According to r2SCAN+rVV10, ThHfBr2Cl6 in C2 has a V/N of 29 Å³ per atom. According to DFT (r2SCAN), LuMg2TaN4 in P4122 has a ΔHf of -1.5 eV/atom.